Task: estimate the r2SCAN+rVV10 on rescaled PBEsol geometries result for the [1-210] step (for a miscut toward (10-10)) on the (10-11) surface of cobalt in No. 194 (unreconstructed, terrace ending in a close pair of planes, one layer high, from the vicinal (30-32) surface with terraces 12.5 Å wide, lowest-energy edge termination in PBEsol, whose least coordinated atom is Co with 8 neighbours) (remark: such dipoles came out smaller than the few measured ones).
Answer: step dipole moment per period (positive if it lowers the work function) -0.005 D

Task: estimate the LDA on rescaled PBEsol geometries result for the B step (close-packed, with a triangular microfacet) on the Ti-ended (111) surface of TiN in Fm-3m (unreconstructed, one layer high, from the vicinal (553) surface with terraces 11.2 Å wide, lowest-energy edge termination in PBEsol at midway chemical potentials, whose least coordinated atom is Ti with 3 neighbours, with 0.67 more N atoms per period than the crystal and its terraces would have) (remark: such dipoles came out smaller than the few measured ones).
Answer: step dipole moment per period (positive if it lowers the work function) 0.377 D